Simulation summary

## a-InGaZnO4 at a low density of 5.24 g/cm³, 96 O atoms, defect-free, melt-quenched sample 3
HSE06 on r²SCAN geometries results
remark: such values missed their lab check; a learned potential made the glass
all-site mean magnitude of C_Q (e²qQ/h) for ¹⁷O: 4.20 MHz
average magnitude of C_Q(¹⁷O) for the 63 O atoms bonded to 3 metals: 4.91 MHz
average magnitude of C_Q(¹⁷O) for the 32 O atoms bonded to 4 metals: 2.77 MHz